Simulation summary

## Ni2PtF8 (C2/m), (001) surface, 8.3 Å film
GAM results
remark: not the ground state
ionisation energy: 6.95 eV

## YFeF<sub>6</sub>(100) slab (C2/m, monoclinic), slab thickness = 13.1 Å
HSE results
ionisation energy: 10.66 eV

## TlMnCl<sub>3</sub>(010) slab (Pnma, orthorhombic), slab thickness = 5.6 Å
HSE results
ionisation energy: 7.50 eV

## CdHgTe2 (P21/c), sheet, 1 layer
DFT-LDA results
ionisation energy: 5.37 eV

## chalcopyrite AgGaS2 (I-42d), (110) surface, 16.0 Å film
DFT-LDA results
ionisation energy: 6.08 eV

## Ca<sub>2</sub>LuSbO<sub>6</sub>(11-20) slab (R-3, rhombohedral), slab thickness = 11.4 Å
GGA-PBEsol results
ionisation energy: 5.75 eV

## Sn<sub>2</sub>PtS<sub>6</sub>, Sn<sub>S</sub><sup>0</sup> (next to 3 Sn) in a sheet, 27-atom host supercell
HSE results
remark: doubtful
ionisation energy: 6.13 eV

## RbScGeBr<sub>6</sub>(11-20) slab (P312, trigonal), slab thickness = 10.5 Å
HSE results
ionisation energy: 6.81 eV